{"formula": "Gd₂PuO₆", "sg": "P3̄m1, trigonal", "xc": "r2SCAN", "effective mass of holes in the a–b plane [m0]": 1.7, "c-axis hole effective mass [m0]": 39}
{"formula": "Ba₂CmTaO₆", "sg": "R3̄, rhombohedral", "xc": "r2SCAN", "effective mass of holes in the a–b plane [m0]": 8.1, "c-axis hole effective mass [m0]": 4.7}
{"formula": "Sr₃PrRhO₆", "sg": "R3̄c, rhombohedral", "xc": "r2SCAN", "effective mass of holes in the a–b plane [m0]": 4.3, "c-axis hole effective mass [m0]": 3.2}
{"formula": "CsHf₂Br₉", "sg": "P2/c, monoclinic", "xc": "r2SCAN+rVV10", "effective mass of holes at an angle of 10° to [101̄] [m0]": 3.3, "effective hole mass parallel to b [m0]": 3.7, "effective mass of holes at an angle of 6° to [101] [m0]": 8.4}
{"formula": "Tl2U3O8(TeO3)2", "sg": "P-1", "xc": "r2SCAN", "hole effective mass mh* at 17° from [100] [m0]": 6.2, "effective mass of holes at an angle of 13° to [11̄1] [m0]": 8.8, "effective mass of holes at an angle of 20° to [111] [m0]": 17}
{"formula": "Rb2IF5", "sg": "P-1", "xc": "r2SCAN", "effective mass of holes at an angle of 7° to [11̄1̄] [m0]": 5.6, "effective mass of holes at an angle of 31° to [111] [m0]": 6.2}
{"formula": "HgMoO₄", "sg": "C2/c, monoclinic", "xc": "r2SCAN", "effective mass of holes at an angle of 19° to [101] [m0]": 0.86, "effective hole mass parallel to b [m0]": 2.8, "effective mass of holes at an angle of 24° to [101̄] [m0]": 3.1}
{"formula": "C₆H₈N₂", "sg": "P2₁/c, monoclinic", "xc": "r2SCAN+rVV10", "hole mass 19° off the c-axis [m0]": 1.3, "effective hole mass parallel to b [m0]": 2.6, "m* of holes at 19° from the normal to (100) [m0]": 3.5}
{"formula": "RbGdCl₄", "sg": "P1̄, triclinic", "xc": "r2SCAN+rVV10", "effective hole mass at 11 degrees from the direction perpendicular to the a–c plane [m0]": 2.2, "hole effective mass mh* at 17° from [100] [m0]": 4.5, "hole effective mass at 15° from the normal to the ab plane [m0]": 13}
{"formula": "FrMgFeF6", "sg": "Imma", "xc": "r2SCAN+U", "hole effective mass along a [m0]": 8.2}
{"formula": "MgTaNbO6", "sg": "P21212", "xc": "r2SCAN", "hole effective mass along a [m0]": 3.6, "c-axis hole effective mass [m0]": 4.9, "effective hole mass parallel to b [m0]": 8.9}
{"formula": "SrMg₂Hf₂O₇", "sg": "I4/mmm, tetragonal", "xc": "r2SCAN", "effective mass of holes in the a–b plane [m0]": 1.2}
{"formula": "LiN₃O₄·2H₂O", "sg": "C2/c, monoclinic", "xc": "r2SCAN+rVV10", "hole mass 4° off the c-axis [m0]": 7.6, "effective hole mass parallel to b [m0]": 21, "m* of holes at 4° from the normal to (100) [m0]": 24}
{"formula": "FrAlSe₂", "sg": "C2/c, monoclinic", "xc": "r2SCAN+rVV10", "hole mass 2° off the c-axis [m0]": 1.1, "m* of holes at 2° from the normal to (100) [m0]": 1.4}
{"formula": "K₂La₂IrO₇", "sg": "R3̄c, rhombohedral", "xc": "r2SCAN", "effective mass of holes in the a–b plane [m0]": 6.0}
{"formula": "Cs₂K₂Cd₃O₅", "sg": "P1̄, triclinic", "xc": "r2SCAN", "effective mass of holes at an angle of 13° to [101] [m0]": 2.3, "m* of holes at 23° from the normal to (100) [m0]": 6.0, "effective hole mass at 11 degrees from the direction perpendicular to the a–c plane [m0]": 22}